DFT results

1. trigonal InGaAl₂Se₆ (P3̄m1, no. 164), -1.5% biaxial strain in the (10-10) plane: PBE+D3(BJ) mean density of states in a window of roughly ±0.2 eV centred on EF 0.342 states/eV per atom, E_strain 1.811 meV atom⁻¹, average in-plane stress (tensile positive) -0.841 GPa
2. W4N3 (I4/mmm): GGA-PBE mean density of states in a window of roughly ±0.2 eV centred on EF 0.685 states/eV per atom